First-principles data

Task: estimate the r2SCAN+rVV10 result for the etch step (*Si)2(*SiH)Si(NH2) + HCl(g) → (*Si)(*SiH)SiCl(NH2) + *SiH (HCl breaking the Si-Si back bond) on (100)-oriented silicon (2×1 surface, 1 NH$_{2}$ + 1 H on each dimer, all NH$_{2}$ on one side of the dimer row) (periodic slab with a lateral area of 1.18 nm²) (remark: its k-points omit Γ, so the gap may be too wide).
Answer: HOMO level of the slab before the etch step (E$_{vac}$ = 0) -4.53 eV, lowest unoccupied level of the slab relative to the vacuum level before reaction -3.02 eV, highest occupied orbital energy ε$_{HOMO}$ of the slab relative to E$_{vac}$ (post-step, any volatile product removed) -4.66 eV and bottom of the slab's unoccupied states relative to vacuum at the end of the step, with any evolved gas removed -3.01 eV

Task: estimate the r2SCAN+rVV10 result for the etch step (*O)3Si(OH) + H2O(g) + H2O(g) → (*O)2Si(OH)2 + *OH + H2O(g) (H2O breaking the Si-O back bond, with a second H2O as the proton's relay) on amorphous SiO2 with 1.4 free OH per nm² (at the Si that starts bonded to O at 1.62, O at 1.64, O at 1.64 and O at 1.66 Å, whose 1.66 Å bond breaks, 1.45 nm² cell) (remark: one patch of a glass that a learned potential made; one site of one small amorphous model; the surface is metastable, as it has a lower form).
Answer: highest occupied orbital energy ε$_{HOMO}$ of the slab relative to E$_{vac}$ (post-step, any volatile product removed) -7.62 eV, bottom of the slab's unoccupied states relative to vacuum at the end of the step, with any evolved gas removed -1.84 eV and outward surface dipole change per cell from before to after the step, with any gas-phase product removed 0.12 e Å

Task: estimate the r2SCAN+rVV10 result for the reaction O-H* + ZnMe2 → O-ZnMe* + CH4 (first ligand exchange) on hydroxylated m-HfO$_{2}$($\bar{1}$11) (2.3 terminal OH nm⁻², 2.3 bridging OH nm⁻²) (periodic cell with a 1.31 nm² cross section) (remark: the reference surface relaxed to a lower form).
Answer: E$_{HOMO}$ (slab, vs. vacuum, before reaction) -6.83 eV, slab LUMO energy relative to vacuum before the reaction step -2.02 eV and outward dipole moment of the cell at the transition state relative to the unreacted surface 0.13 e Å

Task: estimate the r2SCAN+rVV10 result for the reaction O-H* + InMe3 → O-InMe2* + CH4 (first ligand exchange) on β-Si3N4(0001) with 6.0 OH and 6.0 NH per nm² (1.50 nm² cell) (remark: one edge is a state of the slab's back).
Answer: E$_{HOMO}$ (slab, vs. vacuum, before reaction) -6.62 eV, slab LUMO energy relative to vacuum before the reaction step -1.99 eV and position of the slab's highest filled level on the vacuum scale following the reaction and release of any volatile product -5.75 eV

Q: What does r2SCAN+rVV10 give for the etch step (*Ge)2(*GeBr)GeBr + HF(g) → (*Ge)2(*GeBr)GeF + HBr(g) (HF replacing Br) on Br-terminated Ge(100)-(2×1) (one Br per dimer atom) (periodic slab with a lateral area of 1.28 nm²) (remark: its k-points omit Γ, so the gap may be too wide)?
A: The HOMO level of the slab before the etch step (E$_{vac}$ = 0) is -6.04 eV, the lowest unoccupied level of the slab relative to the vacuum level before reaction is -4.78 eV and the highest occupied orbital energy ε$_{HOMO}$ of the slab relative to E$_{vac}$ (post-step, any volatile product removed) is -6.15 eV.

Q: What does r2SCAN+rVV10 give for the etch step *Ta + *OH + HCl(g) + H2O(g) → *Ta-Cl + H2O(g) + H2O(g) (HCl turning OH into H2O, with H2O as the proton's relay) on a-Ta$_{2}$O$_{5}$ with 4.7 surface OH sites per nm² (initial Ta coordination: O at 1.90, O at 1.90, O at 1.90, O at 2.04, O at 2.09, O at 2.10 Å, lateral cell area 1.27 nm²) (remark: one patch of a glass that a learned potential made; the surface is metastable, as it has a lower form)?
A: The HOMO level of the slab before the etch step (E$_{vac}$ = 0) is -6.64 eV, the lowest unoccupied level of the slab relative to the vacuum level before reaction is -2.91 eV, the highest occupied orbital energy ε$_{HOMO}$ of the slab relative to E$_{vac}$ (post-step, any volatile product removed) is -6.71 eV and the bottom of the slab's unoccupied states relative to vacuum at the end of the step, with any evolved gas removed is -3.49 eV.

Q: What does r2SCAN+rVV10 give for the reaction Si2H6(g) → SiH3* + SiH3* (dissociative adsorption; SiH3 goes to the In atom and SiH3 to the P atom) at two bonded surface atoms (bare In and bare P) on bare InP(110) (periodic cell with a 1.47 nm² cross section) (remark: its k-points omit Γ, so the gap may be too wide)?
A: The E$_{HOMO}$ (slab, vs. vacuum, before reaction) is -5.61 eV, the slab LUMO energy relative to vacuum before the reaction step is -3.66 eV, the position of the slab's highest filled level on the vacuum scale following the reaction and release of any volatile product is -5.60 eV and the lowest unoccupied orbital energy of the slab on the vacuum scale after the step, once any gaseous product has left is -3.58 eV.

Q: What does r2SCAN+rVV10 give for the etch step *AsH + HBr(g) → Br (on 1 In) + *AsH-H (HBr splitting its H-Br bond; once the site has reacted with 1 HBr) on adsorbate-free In$_{0.5}$Ga$_{0.5}$As(110) (periodic slab with a lateral area of 1.46 nm²) (remark: its k-points omit Γ, so the gap may be too wide; the alloy is an ordered stand-in)?
A: The HOMO level of the slab before the etch step (E$_{vac}$ = 0) is -5.61 eV and the lowest unoccupied level of the slab relative to the vacuum level before reaction is -3.97 eV.

Q: What does r2SCAN+rVV10 give for the reaction N-AlMeCl* + H → N-AlCl* + CH4 (ligand's removal by a hydrogen atom; following N-H* + AlMe2Cl → N-AlMeCl* + CH4; the grafted Al is bonded to one N and one NH2 of the surface) on AlN(10$\bar{1}$0) with NH$_{2}$ and H coadsorbed on all surface Al and N sites, respectively (one per site) (periodic cell with a 0.93 nm² cross section)?
A: The E$_{HOMO}$ (slab, vs. vacuum, before reaction) is -5.77 eV, the slab LUMO energy relative to vacuum before the reaction step is -1.58 eV and the outward dipole moment of the cell at the transition state relative to the unreacted surface is -0.38 e Å.

Task: estimate the r2SCAN+rVV10 result for the etch step *AlF + *O + HF(g) + H2O(g) → *AlF-F + *O-H + H2O(g), where F is shared with Al (HF splitting its H-F bond over AlF and O, with H2O as the proton's relay) on fluorinated α-Al$_{2}$O$_{3}$(1$\bar{1}$02) with 8.2 terminal and 8.2 bridging F per nm² (at a site with one Al that starts bonded to O at 1.83, O at 1.85, O at 1.88, O at 1.94, O at 2.00 and F at 1.93 Å, 1.22 nm² cell) (remark: the surface is metastable, as it has a lower form).
Answer: HOMO level of the slab before the etch step (E$_{vac}$ = 0) -11.29 eV and lowest unoccupied level of the slab relative to the vacuum level before reaction -5.05 eV

Task: estimate the r2SCAN+rVV10 result for a neutral Mg atom on Al's site in clean AlN(11-20) (1.07 nm² cell) (remark: its k-points omit Γ, so the gap may be too wide).
Answer: highest occupied level of the slab (with Mg in the fourth atomic layer, relative to vacuum) -5.71 eV and lowest unoccupied level of the slab (with Mg in the fourth atomic layer, relative to vacuum) -5.60 eV

Task: estimate the r2SCAN+rVV10 result for the etch step Cl2(g) → Cl (held as an anion, near the surface but with no covalent bond to it) + Cl (on the site's neighbour Ge and the site's own Si), with the surface's Ge-Si (the named bond) parted (the first reaction of Cl2 near the Si-Ge dimer bond of (*Ge)2(*GeCl)SiCl) on dimerized Si$_{0.5}$Ge$_{0.5}$(100)-(2×1) with all dimer atoms singly capped by chlorine (near the site: one Ge that starts bonded to Cl at 2.16, Si at 2.40, Si at 2.41 and Si at 2.46 Å, 1.22 nm² cell) (remark: its k-points omit Γ, so the gap may be too wide; one random arrangement of the alloy).
Answer: HOMO level of the slab before the etch step (E$_{vac}$ = 0) -6.30 eV and lowest unoccupied level of the slab relative to the vacuum level before reaction -4.82 eV